| crystal | system | theory | remark | result |
|---|---|---|---|---|
| amorphous HfO₂ slab terminated by 6.7 F per nm² | reaction HfCl4 → HfCl3* + Cl* at a full inhibitor layer of aniline (bound by aniline → aniline*; 3.3 per nm²), less one molecule per cell,, lateral cell area: 1.19 nm² | rev-vdW-DF2//r2SCAN+rVV10 | not checked against measurements; a lower path may exist; one patch of a glass that a learned potential made; the slab has a lower form; the top may be a constrained point on the way into the layer; the top of the way in, as none of the reaction's own was located | saddle-point energy relative to the isolated reactants -0.51 eV; ΔE‡ shift of the TS level by the inhibitor (inhibited − uninhibited, best site on each) 0.40 eV |
| clean (100) surface of TiN | tricarbonyl(trimethylenemethane)ruthenium adsorbed on a full inhibitor layer of acetone (bound by acetone → C3H5O* + ½ H2; 3.4 per nm²), 1.78 nm² surface unit cell, gas-phase pressure of 10 Pa | transition-state theory on rev-vdW-DF2//r2SCAN+rVV10 | not checked against measurements; its electronic state is in doubt; with estimated vibrations | lg θeq for molecular adsorption at 250 °C, with no reactions considered -11.2 |
| bare W(110) | tris(tert-butoxy)(hydroxy)silane adsorbed on a full inhibitor layer of (dimethylamino)trimethylsilane (bound by SiMe3(NMe2) → SiC5H14N* + ½ H2; 2.0 per nm²), 1.48 nm² cell, gas at 10 Pa | transition-state theory on rev-vdW-DF2//r2SCAN+rVV10 | not checked against measurements; with estimated vibrations | lg θeq for molecular adsorption at 250 °C, with no reactions considered -9.1 |
| a-SiO₂ with a surface OH coverage of 4.1 per nm² | reaction O-[C3H9Si]* + Co(iPr-amd)2 → O-Co(iPr-amd)* + [C3H9Si]iPr-amd (Co(iPr-amd)2 = bis(N,N'-diisopropylacetamidinato)cobalt) at a full inhibitor layer of (dimethylamino)trimethylsilane (bound by SiMe3(NMe2) + H* → SiC3H9* + C2H7N; 2.8 per nm²), less one molecule per cell,, 1.45 nm² surface unit cell, gas-phase pressure of 10 Pa | transition-state theory on ωB97M-V//r2SCAN+rVV10 | not checked against measurements; a higher saddle may lie on the way; an unconfirmed saddle; one patch of a glass that a learned potential made; the slab has a lower form; with estimated vibrations | log10[k(250 °C)/s⁻¹] for the adsorbed precursor state reacting -17.8 |